Formula; Space group; System; Theory; Remark; Result
intermetallic WMoIrCo; Pmmm; (001)-plane biaxial strain: +2.4%; DFT-PBEsol; without LO-TO splitting; highest Γ-point phonon frequency 207 cm⁻¹
intermetallic TiNi4Al5; P4/mmm; -; DFT-r2SCAN; -; DOS near EF (about ±0.2 eV) 0.472 states/eV per atom
Ni2SnSb; P-6m2; -; DFT-r2SCAN; -; "DOS near EF (about ±0.2 eV) 0.474 states/eV per atom; mean carrier speed at the Fermi energy 6.796 10⁵ m/s; isotropically averaged Drude plasma energy 6.340 eV; basal-plane Drude plasma energy ħω_p 6.965 eV; ħω_p,c 4.851 eV; direction-averaged ρλ 9.707 10⁻¹⁶ Ω m²"
Ga5AgS8 (gallium silver sulfide); F-43m; -; DFT-r2SCAN; -; ΔHf -0.66 eV per atom
rock-salt MgSe; Fm-3m; +2.4% uniaxial strain along [001], other dimensions held; DFT-PBEsol; -; "strain energy per atom 3.495 meV per atom; uniaxial tensile stress (negative in compression) 2.705 GPa"
Pt8AgAu; P2/m; -; DFT-r2SCAN; -; mean distance d_avg of the 12 nearest atoms from the Pt site 2.802 Å
zirconium disulfide (ZrS2); Fd-3m; -; DFT-HSE06; -; V/N 23.8 Å³/atom
intermetallic Hf2Cu3Ga; R-3m; -; DFT-r2SCAN; -; "crystallographic density Dx 11.28 g/cc; nearest-neighbor distance averaged over all atoms 2.665 Å; cell length a 5.053 Å; length of lattice vector c 12.33 Å; mean distance d_avg of the 16 nearest atoms from the Hf site 2.992 Å"